Computed values

When LuYO3 [Cm] is calculated with r²SCAN, the density is 7.78 g/cm³, the energy above competing phases is 32 meV/atom and the cohesive energy is 7.23 eV/atom.

When triclinic Na2Fe3O6 [P-1] is calculated with r²SCAN, the largest atomic moment is 3.78 μB, the magnetisation is 0.00 T and the lead of parallel spins over the best other order is -79 meV per magnetic atom.

When triclinic TlSi2BTe6 [P1] is calculated with r2SCAN+rVV10, the density is 5.64 g/cm³, the energy above competing phases is 50 meV/atom and the cohesive energy is 3.39 eV/atom.

We ran r²SCAN on cubic RuPtAl2 [Fm-3m] and found that its volume is 13.6 Å³/atom.

We ran r2SCAN linear response, mean field on monoclinic Fe(OH)2F [C2] (transition: Néel) and found that its mean-field Néel temperature by linear response is 737 K.

We ran r2SCAN+rVV10 on Chevrel-phase CuMo3S4 [P-1] and found that its volume is 16.8 Å³/atom.

We ran r2SCAN+rVV10 on tetragonal Ni2CuZn [I4/mmm] and found that its shear modulus is 65 GPa and its Young's modulus is 175 GPa.

We ran r²SCAN on monoclinic NaLiSi2O5 [Pc] and found that its magnetic moment is 0.00 μB/atom.